Simulation summary

At the r2SCAN level, TiSiO4 [P321] (remark: doubtful) shows a hole mass (harmonic mean over directions) of 2.321 m_e.
According to PBE, Pb4SnSeTe4 [Imm2] (uniaxial strain ∥ [001]: +1.2%) has a hole mass (harmonic mean over directions) of 0.118 m_e, an energy relative to the unstrained cell of 0.435 meV/atom and a uniaxial stress, positive in tension of 0.347 GPa.